Computed values

At the DFT (PBE) level, NiPtCo2Fe2 (#123) shows an elastic stiffness coefficient c12 of 187.7 GPa, an elastic stiffness coefficient c13 of 170.0 GPa, an elastic stiffness coefficient c33 of 236.1 GPa and an elastic stiffness coefficient c44 of 116.6 GPa. According to DFT (PBEsol), FeCrAs (#129) (remark: doubtful) has an elastic stiffness coefficient c12 of 127.0 GPa, an elastic stiffness coefficient c13 of 100.1 GPa, an elastic stiffness coefficient c33 of 326.3 GPa and an elastic stiffness coefficient c44 of 73.29 GPa. At the DFT (PBEsol) level, Co3Ni (P4/mmm) shows an elastic stiffness coefficient c12 of 87.82 GPa, an elastic stiffness coefficient c13 of 195.0 GPa, an elastic stiffness coefficient c33 of 326.9 GPa, an elastic stiffness coefficient c44 of 165.9 GPa, a maximum site-projected spin moment of 1.633 Bohr magnetons and a VRH Poisson's ratio of 0.297. At the DFT (PBEsol) level, NiPdCo (#156) shows an elastic stiffness coefficient c12 of 154.8 GPa, an elastic stiffness coefficient c13 of 127.9 GPa, an elastic stiffness coefficient c33 of 386.6 GPa, an elastic stiffness coefficient c44 of 82.85 GPa, a maximum site-projected spin moment of 1.805 Bohr magnetons and a VRH Poisson's ratio of 0.308. According to DFT (PBE), NbTiN2 (#187) has an elastic stiffness coefficient c12 of 167.5 GPa, an elastic stiffness coefficient c13 of 94.79 GPa, an elastic stiffness coefficient c33 of 723.1 GPa, an elastic stiffness coefficient c44 of 140.7 GPa and a maximum site-projected spin moment of 0.494 Bohr magnetons. At the DFT (PBEsol) level, AuCo3 (#221) shows an elastic stiffness coefficient c12 of 165.0 GPa, an elastic stiffness coefficient c44 of 138.3 GPa, a maximum site-projected spin moment of 1.683 Bohr magnetons, a VRH Poisson's ratio of 0.285, a longitudinal sound velocity v_l (polycrystalline) of 5.268 km s⁻¹ and a transverse wave speed c_T in a polycrystalline solid of 2.887 km s⁻¹. As measured, Fe (Im-3m) has a C12 of 146 GPa (single crystal, derived from measured Young's and shear moduli) and a C44 of 116 GPa (α (ferrite), single crystal). At the DFT (PBEsol) level, bcc Fe (remark: doubtful) shows an elastic stiffness coefficient c12 of 172.5 GPa and an elastic stiffness coefficient c44 of 126.7 GPa. At the DFT (PBEsol) level, Al2CuCo (#123) shows an elastic stiffness coefficient c12 of 106.7 GPa, an elastic stiffness coefficient c13 of 141.6 GPa, an elastic stiffness coefficient c33 of 187.9 GPa and an elastic stiffness coefficient c44 of 126.6 GPa. According to DFT (PBEsol), CoFeMn (#107) has an elastic stiffness coefficient c12 of 128.0 GPa, an elastic stiffness coefficient c13 of 112.1 GPa, an elastic stiffness coefficient c33 of 217.6 GPa, an elastic stiffness coefficient c44 of 137.5 GPa, a maximum site-projected spin moment of 2.189 Bohr magnetons and a VRH Poisson's ratio of 0.246. According to DFT (PBEsol), NiPtCo (#107) has an elastic stiffness coefficient c12 of 122.4 GPa, an elastic stiffness coefficient c13 of 192.6 GPa, an elastic stiffness coefficient c33 of 308.3 GPa, an elastic stiffness coefficient c44 of 146.8 GPa, a maximum site-projected spin moment of 1.796 Bohr magnetons and a VRH Poisson's ratio of 0.298. At the DFT (PBE) level, GaPtFeMn (#216) shows an elastic stiffness coefficient c12 of 177.0 GPa, an elastic stiffness coefficient c44 of 110.7 GPa, a maximum site-projected spin moment of 2.954 Bohr magnetons and a VRH Poisson's ratio of 0.371. At the DFT (PBEsol) level, CoHfSi (#216) shows an elastic stiffness coefficient c12 of 116.5 GPa, an elastic stiffness coefficient c44 of 38.23 GPa, a maximum site-projected spin moment of 0.414 Bohr magnetons, a VRH Poisson's ratio of 0.363, a longitudinal sound velocity v_l (polycrystalline) of 4.970 km s⁻¹ and a transverse wave speed c_T in a polycrystalline solid of 2.304 km s⁻¹. According to DFT (PBE), NiVSi (#216) has an elastic stiffness coefficient c12 of 129.9 GPa, an elastic stiffness coefficient c44 of 86.01 GPa, a maximum site-projected spin moment of 0.807 Bohr magnetons, a VRH Poisson's ratio of 0.311, a longitudinal sound velocity v_l (polycrystalline) of 6.895 km s⁻¹ and a transverse wave speed c_T in a polycrystalline solid of 3.613 km s⁻¹.